Computed values

r²SCAN gives Ca1 K4 Np3 O12 (space group Im-3m, no. 229) an avg. on-site spring constant k of K of 35 N/m, an avg. on-site spring constant k of Ca of 127 N/m, an avg. on-site spring constant k of Np of 667 N/m and an avg. on-site spring constant k of O of 146 N/m.
r2SCAN+U gives Ba1 Co2 O8 V2 (space group I4_1/acd, no. 142) an avg. on-site spring constant k of Ba of 95 N/m, an avg. on-site spring constant k of Co of 159 N/m, an avg. on-site spring constant k of V of 768 N/m and an avg. on-site spring constant k of O of 226 N/m.
r2SCAN+rVV10 gives Sc1 Se3 Y1 (space group R3, no. 146) an avg. on-site spring constant k of Y of 129 N/m, an avg. on-site spring constant k of Sc of 113 N/m and an avg. on-site spring constant k of Se of 101 N/m.
r²SCAN gives O6 Sr1 Ta2 (space group P4/mmm, no. 123) an avg. on-site spring constant k of Sr of 110 N/m, an avg. on-site spring constant k of Ta of 483 N/m and an avg. on-site spring constant k of O of 216 N/m.
r²SCAN gives Ba1 Ge1 N4 Y2 (space group Cmcm, no. 63) an avg. on-site spring constant k of Ba of 102 N/m, an avg. on-site spring constant k of Y of 206 N/m, an avg. on-site spring constant k of Ge of 372 N/m and an avg. on-site spring constant k of N of 177 N/m.
r²SCAN predicts that Ga2 Y1 (space group P6/mmm, no. 191) has an avg. on-site spring constant k of Y of 88 N/m and an avg. on-site spring constant k of Ga of 131 N/m.
r2SCAN+rVV10 predicts that Ba3 Cu2 Mg2 Sb4 (space group P-3m1, no. 164) has an avg. on-site spring constant k of Ba of 61 N/m, an avg. on-site spring constant k of Mg of 73 N/m, an avg. on-site spring constant k of Cu of 48 N/m and an avg. on-site spring constant k of Sb of 96 N/m.
r2SCAN+rVV10 gives Ca5 Mg1 Te6 (space group C2/m, no. 12) an avg. on-site spring constant k of Ca of 66 N/m, an avg. on-site spring constant k of Mg of 32 N/m and an avg. on-site spring constant k of Te of 74 N/m.
r²SCAN predicts that Ca4 N4 Ti1 (space group P-1, no. 2) has an avg. on-site spring constant k of Ca of 129 N/m, an avg. on-site spring constant k of Ti of 431 N/m and an avg. on-site spring constant k of N of 167 N/m.
r2SCAN+U gives Mo1 O2 V1 (space group Pc, no. 7) an avg. on-site spring constant k of V of 271 N/m, an avg. on-site spring constant k of Mo of 150 N/m and an avg. on-site spring constant k of O of 207 N/m.
r2SCAN+rVV10 predicts that Cu1 In1 Se2 (space group I-42m, no. 121) has an avg. on-site spring constant k of Cu of 103 N/m, an avg. on-site spring constant k of In of 129 N/m and an avg. on-site spring constant k of Se of 129 N/m.
r²SCAN predicts that Na3Ca2BiO6 (space group Fddd) has an avg. on-site spring constant k of Na of 56 N/m, an avg. on-site spring constant k of Ca of 156 N/m, an avg. on-site spring constant k of Bi of 452 N/m and an avg. on-site spring constant k of O of 141 N/m.
r²SCAN gives perovskite NdScO3 an avg. on-site spring constant k of Nd of 208 N/m, an avg. on-site spring constant k of Sc of 272 N/m and an avg. on-site spring constant k of O of 166 N/m.
r2SCAN+U gives Co1 Mg2 O8 Ta2 (space group C2/c, no. 15) an avg. on-site spring constant k of Mg of 183 N/m, an avg. on-site spring constant k of Co of 155 N/m, an avg. on-site spring constant k of Ta of 588 N/m and an avg. on-site spring constant k of O of 237 N/m.
r2SCAN+U gives Cl6 Co1 Na1 Ru1 (space group C2, no. 5) an avg. on-site spring constant k of Na of 27 N/m, an avg. on-site spring constant k of Co of 97 N/m, an avg. on-site spring constant k of Ru of 286 N/m and an avg. on-site spring constant k of Cl of 88 N/m.
r2SCAN+U gives MnP2O7 (space group P21) an avg. on-site spring constant k of Mn of 484 N/m, an avg. on-site spring constant k of P of 961 N/m and an avg. on-site spring constant k of O of 375 N/m.
r²SCAN gives In1 S6 Y3 (space group Pnnm, no. 58) an avg. on-site spring constant k of Y of 121 N/m, an avg. on-site spring constant k of In of 136 N/m and an avg. on-site spring constant k of S of 113 N/m.
r2SCAN+rVV10 predicts that As1 Ca4 N1 Te1 (space group Cmcm, no. 63) has an avg. on-site spring constant k of Ca of 91 N/m, an avg. on-site spring constant k of As of 64 N/m, an avg. on-site spring constant k of N of 143 N/m and an avg. on-site spring constant k of Te of 79 N/m.
r²SCAN gives Au1 Na3 S2 (space group R-3c, no. 167) an avg. on-site spring constant k of Na of 35 N/m, an avg. on-site spring constant k of Au of 144 N/m and an avg. on-site spring constant k of S of 106 N/m.
r2SCAN+rVV10 gives Cl2 Re3 Se4 Tl1 (space group P-1, no. 2) an avg. on-site spring constant k of Tl of 20 N/m, an avg. on-site spring constant k of Re of 511 N/m, an avg. on-site spring constant k of Se of 172 N/m and an avg. on-site spring constant k of Cl of 79 N/m.
r²SCAN predicts that NbPt3 (space group Pmmn) has an avg. on-site spring constant k of Nb of 172 N/m and an avg. on-site spring constant k of Pt of 174 N/m.
r2SCAN+rVV10 gives As3 Cl1 O6 Pb2 (space group Pnma, no. 62) an avg. on-site spring constant k of Pb of 100 N/m, an avg. on-site spring constant k of As of 378 N/m, an avg. on-site spring constant k of O of 207 N/m and an avg. on-site spring constant k of Cl of 31 N/m.
r²SCAN predicts that Zn(NO3)2 (space group R-3) has an avg. on-site spring constant k of Zn of 114 N/m, an avg. on-site spring constant k of N of 949 N/m and an avg. on-site spring constant k of O of 397 N/m.
r2SCAN+rVV10 gives Ba3MnUS6 (space group R-3c) an avg. on-site spring constant k of Ba of 73 N/m, an avg. on-site spring constant k of Mn of 71 N/m, an avg. on-site spring constant k of U of 190 N/m and an avg. on-site spring constant k of S of 89 N/m.